compound & case & theory & remark & result \\
\hline
[Mn(C$_{2}$H$_{7}$NO)(H$_{2}$O)$_{4}$]²⁺(aq) & octahedral, sextet, ligand bound by 1 alcohol OH and 1 amine N, protonated at coordinated alcohol O; ligand, in any protonation state: ethanolamine & ωB97M-V/SMD//B3LYP-D4 with no outer waters & - & highest occupied orbital eigenvalue ε$_{H}$ -9.288 eV; LUMO energy (may be a diffuse state) 0.385 eV; continuum-model energy of solvation -834.3 kJ/mol; dipole moment μ about the centre of mass 5.66 D \\
Ta substituted at the Cu position in non-crystalline Cu$_{50}$Ta$_{50}$ & mean value over the sites sampled & PBEsol on r²SCAN geometries & not checked against measurements; a learned potential made the glass; only 1 site gave a value; sites were chosen for an easy hop of the host's atom & jump barrier into an adjacent copper vacancy 0.68 eV \\